We ran r2SCAN+rVV10 on ordered Sn0.5Ge0.5Te (Pm) and found that its mean Bader charge (Sn) is 0.67 e, its mean Bader charge (Ge) is 0.41 e and its mean Bader charge (Te) is -0.54 e.
When CsHS2O7 (P-1) is calculated with DFT-r2SCAN, the mean Bader charge (Cs) is 0.95 e, the mean Bader charge (H) is 0.68 e, the mean Bader charge (S) is 3.97 e and the mean Bader charge (O) is -1.37 e.
We ran DFT-r2SCAN on ordered Ga0.25Al0.75 (I4/mmm) and found that its mean Bader charge (Ga) is -0.83 e and its mean Bader charge (Al) is 0.28 e.
We ran r2SCAN+U on Mn3OF5 (P-1) and found that its mean Bader charge (Mn) is 1.75 e, its mean Bader charge (O) is -1.18 e and its mean Bader charge (F) is -0.81 e.
When Pu3Rb2Se6 (C2/m) is calculated with r2SCAN+rVV10, the mean Bader charge (Rb) is 0.81 e, the mean Bader charge (Pu) is 1.78 e and the mean Bader charge (Se) is -1.16 e.
We ran r2SCAN+U on Mg4FeO5 (P-1) and found that its mean Bader charge (Mg) is 1.75 e, its mean Bader charge (Fe) is 1.40 e and its mean Bader charge (O) is -1.68 e.
When InRh3Mg2 (P4/mmm) is calculated with DFT-r2SCAN, the mean Bader charge (Mg) is 1.59 e, the mean Bader charge (Rh) is -1.27 e and the mean Bader charge (In) is 0.64 e.
We ran DFT-r2SCAN on PdRh2Sc4 (R-3m) and found that its mean Bader charge (Sc) is 1.50 e, its mean Bader charge (Rh) is -2.28 e and its mean Bader charge (Pd) is -1.44 e.
When LaFeGa2 (Cmcm) is calculated with DFT-r2SCAN, the mean Bader charge (La) is 1.38 e, the mean Bader charge (Fe) is -0.26 e and the mean Bader charge (Ga) is -0.56 e.
We ran DFT-r2SCAN on MgNi2Sb (Fm-3m) and found that its mean Bader charge (Mg) is 1.61 e, its mean Bader charge (Ni) is -0.59 e and its mean Bader charge (Sb) is -0.43 e.
We ran DFT-r2SCAN on MnBaPoO6 (P312) and found that its mean Bader charge (Ba) is 1.71 e, its mean Bader charge (Mn) is 1.99 e, its mean Bader charge (Po) is 2.95 e and its mean Bader charge (O) is -1.11 e.
When Ga2Pd (Fm-3m) is calculated with DFT-r2SCAN, the mean Bader charge (Pd) is -0.96 e and the mean Bader charge (Ga) is 0.48 e.